Calculated properties

the gas-phase reaction Te(NEtMe)2 → Te(NHMe)(NEtMe) + C2H4 was studied in PBE0-D3(BJ) (remark: not checked against measurements), where its enthalpy of activation at 298 K (one step) equals 252.6 kJ mol⁻¹ and its one-step entropy change on activation at 298 K and 1 bar equals -3 J/(mol K). Within ωB97M(2)//PBE0-D3(BJ), the gas-phase reaction GeBr4 + NH3 → GeBr3(NH2) + HBr (remark: not checked against measurements; the barrier from the reactants' complex may be much higher) is found to have a single-step enthalpy of the transition state relative to separated reactants at 298 K of 67.4 kJ mol⁻¹. the gas-phase reaction Ru(EtCp)Me(CO)2 + SiH4 → Ru(EtCp)H(CO)2 + SiH3Me was studied in ωB97M(2)//PBE0-D3(BJ) (remark: not checked against measurements; oxidative addition wasn't searched), where its single-step enthalpy of the transition state relative to separated reactants at 298 K equals 229.7 kJ mol⁻¹. the gas-phase reaction Al(CH3CH(CH3)O)(N(CH3)2)2 → Al(CH3CH(CH2)O)(N(CH3)2) + HN(CH3)2 was studied in PBE0-D3(BJ) (remark: the same calculation in ωB97M-V missed its lab check on main-group barriers; the saddle lies below the separated products), where its activation enthalpy at 298 K (one step) equals 146.1 kJ mol⁻¹ and its activation entropy of an individual reaction step at 298 K and 1 bar equals -22 J/(mol K). the gas-phase reaction In(iBu)3 → InH(iBu)2 + Me2C=CH2 was studied in ωB97M-V//PBE0-D3(BJ) (remark: not checked against measurements), where its enthalpy of activation at 298 K (one step) equals 125.8 kJ mol⁻¹, its single-step Gibbs free energy barrier at 298 K and 1 bar equals 132 kJ mol⁻¹, its single-step Gibbs free energy barrier at 500 K and 1 bar equals 134 kJ mol⁻¹ and its single-step Gibbs free energy barrier at 700 K and 1 bar equals 136 kJ mol⁻¹. the gas-phase reaction As(NHtBu)3 → As(NH2)(NHtBu)2 + Me2C=CH2 was studied in CCSD(T)//PBE0-D3(BJ) (remark: not checked against measurements), where its enthalpy of activation at 298 K (one step) equals 281.8 kJ mol⁻¹. Within ωB97M-V//PBE0-D3(BJ), the gas-phase reaction Ti(MeCp)(OiPr)3 → Ti(MeCp)(OH)(OiPr)2 + propene (remark: not checked against measurements) is found to have an enthalpy of activation at 298 K (one step) of 248.9 kJ mol⁻¹, a single-step Gibbs free energy barrier at 298 K and 1 bar of 250 kJ mol⁻¹, a single-step Gibbs free energy barrier at 500 K and 1 bar of 251 kJ mol⁻¹ and a single-step Gibbs free energy barrier at 700 K and 1 bar of 251 kJ mol⁻¹. Within PW6B95-D3(BJ)//ωB97X-D3(BJ), the SnCl + SiH3Cl abstraction channel of the gas-phase SnCl2 + SiH3 reaction (remark: the same calculation in ωB97M-V missed its lab check on activation energies) is found to have an enthalpy of activation at 298 K (doublet pathway, from separated reactants) of -42.9 kJ mol⁻¹. the gas-phase reaction AlH2(dmap) → AlH(CH3N(CH3)CH2CH(CH2)O) + H2 (dmap: 1-dimethylamino-2-propoxide) was studied in rev-vdW-DF2//PBE0-D3(BJ) (remark: the same calculation in ωB97M-V missed its lab check on main-group barriers), where its activation enthalpy at 298 K (one step) equals 230.9 kJ mol⁻¹. the Al(C2H4)(C2H5)2 + CH4 abstraction channel of the gas-phase Al(C2H5)3 + CH3 reaction was studied in r²SCAN-D4//ωB97X-D3(BJ) (remark: the same calculation in ωB97M-V missed its lab check on activation energies), where its enthalpy of activation at 298 K (doublet pathway, from separated reactants) equals 25.1 kJ mol⁻¹. the exchange reaction WOCl4(g) + SiH2Cl2(g) → WH(O)Cl3(g) + SiHCl3(g) was studied in PW6B95-D3(BJ)//ωB97X-D3(BJ) (remark: not checked against measurements), where its activation enthalpy ΔH‡ at 298 K for the singlet pathway from isolated reactants equals 63.4 kJ mol⁻¹. the exchange reaction SiF4(g) + AlCl3(g) → SiClF3(g) + AlCl2F(g) was studied in PW6B95-D3(BJ)//ωB97X-D3(BJ) (remark: not checked against measurements; the saddle lies below the separated products), where its activation enthalpy ΔH‡ at 298 K for the singlet pathway from isolated reactants equals 17.7 kJ mol⁻¹.